First-principles data

[DFT-r2SCAN] alpha-alumina (R-3c), interstitial Cu atom complexed with a C-for-O substitution, charge -1, C1 symmetry, atom: the defect's C, with 4 Al and 1 Cu as neighbours: maximum eigenvalue of the atom's 3×3 on-site Hessian block (all other atoms frozen) = 40.7 eV/Å², self-force constant along the middle principal axis with the rest of the lattice frozen = 32.9 eV/Å², self-force constant along the softest principal axis with the rest of the lattice frozen = 20.8 eV/Å²
[DFT-r2SCAN] 4H-silicon carbide, F-for-C substitution, 4H polytype, charge -1, Cs symmetry, atom: the defect's F, with 1 Si as neighbours: maximum eigenvalue of the atom's 3×3 on-site Hessian block (all other atoms frozen) = 25.0 eV/Å², self-force constant along the middle principal axis with the rest of the lattice frozen = 6.83 eV/Å², self-force constant along the softest principal axis with the rest of the lattice frozen = 2.25 eV/Å²